Computed values

Crystal	Symmetry	Case	Functional	Remark	Result
monoclinic NbO₂(10-1) slab	P2₁/c	O termination above O and Nb, from the bulk band edges	HSE06	-	electron affinity 4.43 eV
wurtzite BeO	-	vacant Be site (VBe)	r2SCAN with HSE06 band edges	further charges may be stable	transition level above valence band (-1/-2) 3.40 eV; transition level below conduction band (-1/-2) 6.17 eV
CsCl-type BeRh(111) slab	-	Be termination above Rh and, on the other side, Rh termination above Be	r2SCAN	-	mean surface energy 2.90 J/m²; mean tensile surface stress averaged over directions 3.2 N/m
monoclinic Hg₂AsO₄F	C2/c	substitutional Mo impurity at the As site (MoAs), in equilibrium with the competing phases the host would decompose into	r2SCAN with HSE06 band edges	-	formation energy with Fermi level in mid gap -0.09 eV
L12 AlCu₃(110) slab	-	CuAl termination above 2 Cu	r2SCAN	-	work function 4.26 eV
C15H15NO8	P-1	Cl on O's site, site 2i at 0.24 0.18 0.46, in equilibrium with the phases into which the crystal would decompose	r2SCAN+rVV10 with HSE06 band edges	-	formation energy with Fermi level at valence band top (charge +1) 0.18 eV; formation energy with Fermi level at valence band top (charge 0) 0.77 eV; formation energy with Fermi level at valence band top (charge -1) 3.18 eV
LuAG (Al₅Lu₃O₁₂)	-	(100) slab, a half layer of LuAl termination above 2 O, from the bulk band edges	HSE06	-	electron affinity 1.16 eV
Ca5SnTe6	C2/m	(101) surface, ending in Ca3SnTe4 (out of Ca5SnTe6) over Ca5SnTe6, from the bulk band edges	HSE06	-	electron affinity 2.67 eV
Sr2NdSbO6	P21/c	(010) surface, ending in O over O and SrO, from the bulk band edges	HSE06	4f levels left out	electron affinity 1.43 eV
Y3Al5O12	-	Cu migration by the interstitial mechanism, garnet, charge +1	RPA+ on HSE06's orbitals	this method missed its lab check	migration barrier (in all three dimensions) 0.46 eV
tetragonal ZnAg₂SiSe₄	I-4	substitutional P impurity at the Si site (PSi)	r2SCAN with HSE06 band edges	-	emission width at 300 K (hole capture at charge 0) 0.34 eV
trigonal Pb₂BO₃Br	P321	vacant O site (VO)	r2SCAN with HSE06 band edges	further charges may be stable	zero phonon line (electron capture at charge +1) 2.16 eV; relaxation energy (electron capture at charge +1) 1.22 eV; mean phonon energy (electron capture at charge +1) 29 meV; lower bound on the Huang Rhys factor (electron capture at charge +1) 42.4; classical barrier to nonradiative capture (electron capture at charge +1) 0.18 eV; emission peak if radiative (electron capture at charge +1) 0.94 eV
calcite-type ScBO₃	-	H interstitial (Hᵢ)	HSE06	-	transition level above valence band (+1/-1) 4.37 eV; transition level below conduction band (+1/-1) 1.93 eV
Sr₀.₁₁₄Ba₀.₈₈₆O₂	I4/mmm	random alloy	HSE06	-	computed band gap 3.93 eV
polar orthorhombic HfO₂	Pca2₁	substitutional Ce impurity at the Hf site (CeHf)	r2SCAN with HSE06 band edges	further charges may be stable	unpaired electrons (charge 0) 0.00; unpaired electrons (charge -1) 1
rhombohedral SnNiO₃(11-20) slab	R3c	O termination above 2 O	r2SCAN+U	-	moment within spheres of topmost atoms (Ni) 1.65 μB
orthorhombic Sr₂GeO₄	Pna2₁	interstitial Ge (Geᵢ)	HSE06	further charges may be stable	transition level above valence band (+4/+2) 2.08 eV; transition level below conduction band (+4/+2) 3.39 eV; transition level above valence band (+2/0) 3.41 eV; transition level below conduction band (+2/0) 2.07 eV
GaAs	-	substitutional C impurity at the As site neighboring an As-on-Ga antisite defect (CAs–AsGa)	HSE06	-	binding energy (positive if they attract) (As_Ga(+2) + C_As(-1) → As_Ga–C_As(+1)) 0.52 eV; binding energy (positive if they attract) (As_Ga(+1) + C_As(-1) → As_Ga–C_As(0)) 0.26 eV; binding energy (positive if they attract) (As_Ga(0) + C_As(-1) → As_Ga–C_As(-1)) 0.06 eV
tetragonal PtMoTa₆(101) slab	I4/mmm	a half layer of Pt termination above Ta	r2SCAN	-	work function 4.30 eV
Al4B6O15	R3	Ho on Al's site, site 9b at 0.02 0.77 0.06	r2SCAN with HSE06 band edges	-	unpaired electrons outside 4f shells (charge +1) 1; unpaired electrons outside 4f shells (charge 0) 0.00; unpaired electrons outside 4f shells (charge -2) 0.00; unpaired electrons outside 4f shells (charge -4) 0.00
hexagonal SnPtEr(11-21) slab	P-62m	PtSn termination above Er and, on the other side, 2 Pt termination above 2 Er	r2SCAN	-	mean surface energy 1.14 J/m²; mean tensile surface stress averaged over directions 1.7 N/m
HgCd3Cl8	R-3m	interstitial Hg, in equilibrium with the phases into which the crystal would decompose	r2SCAN+rVV10 with HSE06 band edges	further charges may be stable	formation energy with Fermi level in mid gap 1.19 eV
tetragonal AlGaIr₂Co₂Ti₂(100) slab	P-4m2	TiCoIrAl termination above TiCoIrGa	r2SCAN	-	work function 4.57 eV
orthorhombic Mn₃B(021) slab	Cmcm	Mn termination above MnB	r2SCAN	-	work function 4.03 eV